DFT results

gaseous chlorodiethylaluminium (AlEt2Cl), Al atom (bonded to 2 C and Cl), isolated, in vacuum / r2SCAN ΔSCF on r2SCAN+rVV10 geometries (remark: its lab check passed, but lacked some of these elements; its calibration, in a metal, may not carry over) / Al 2p3/2 binding energy (referenced to the vacuum level, calibrated to one measured line) 80.10 eV
Al atom inserted into amorphous Al2O3, charge state +1, ground-state site in each structural model, averaged over models / r2SCAN meta-GGA (remark: this method missed its lab check; a learned potential made the glass) / nearest-neighbour distance from Al 1.79 Å
aluminum nitride, boron dopant on a nitrogen site, q = -2, n_def = 1 × 10²⁰ cm⁻³, no scattering by free carriers / PBEsol (partly with r2SCAN force constants) + T-matrix and Boltzmann transport (remark: the same calculation in r2SCAN missed its lab check on dopants that give free carriers; the defect's scattering is probably a little low; the change in the bonds probably reaches beyond the atoms calculated) / average rate of phonon scattering by defects at 2 THz 1.0 ns⁻¹ / average rate of phonon scattering by defects at 3 THz 47 ns⁻¹ / average rate of phonon scattering by defects at 4 THz 23 ns⁻¹ / average rate of phonon scattering by defects at 6 THz 75 ns⁻¹ / average rate of phonon scattering by defects at 8 THz 86 ns⁻¹ / average rate of phonon scattering by defects at 12 THz 90 ns⁻¹
the reaction Ru(CH3CH)* → Ru* + CH3CH* on Ru(0001) / rev-vdW-DF2 (remark: this method missed its lab check) / activation barrier relative to the adsorbed reactant 0.32 eV
α-arsenic triselenide, sodium dopant on an arsenic site, 4e Wyckoff site, 3 Se neighbours, mean distance 2.42 Å / r2SCAN+rVV10 with HSE06 band edges (remark: such peaks were too low in GaN) / PL peak position for radiative hole capture by the -2 charge state 0.83 eV
amorphous mixed oxide of indium, gallium and zinc in the atomic proportions 1:3:6, Zn atom (bonded to 4 O at 1.92 to 2.01 Å), non-defective cell, melt-quench realization 4 / r2SCAN with semicore states (remark: such values missed their lab check; a learned potential made the glass) / ⁶⁷Zn quadrupole coupling constant (C_Q) -15.1 MHz
clean surface of amorphous Al2O3, reaction AlCl3* + CO(g) → AlCl3(CO)* at a top Al atom (originally bonded to 3 O), cell area 1.11 nm² / rev-vdW-DF2//r2SCAN+rVV10 (remark: not checked against measurements; a state may be metastable; one patch of a glass that a learned potential made) / reaction energy for uptake of the ligand -0.15 eV
polar Pca2₁ phase of Hf0.75Zr0.25O2 with 12.5 cat.% Al and compensating vacancies on 3.12% of O sites, zero stress, one Hf21Zr7Al4O62 special quasirandom structure (SQS) / HSE06 hybrid DFT (remark: not checked against measurements) / tr(ε_∞)/3 4.26